{"compound": "reaction Co(tmeda)Cl2* → Co(tmeda)Cl* + Cl* on Co/Si-terminated CoSi(100) precovered with 14.1 Si per nm²", "system": "1.56 nm² cell, tmeda: tetramethylethylenediamine", "method": "rev-vdW-DF2", "remark": "the surface itself rearranges", "Co-Cl distance in the transition state (breaking bond) [Å]": 2.39, "magnitude of the transition state's imaginary frequency (rigid slab) [cm-1]": 116, "net Bader charge on the adsorbate in the transition state [e]": -0.68, "zero-point correction to the forward barrier [eV]": -0.02}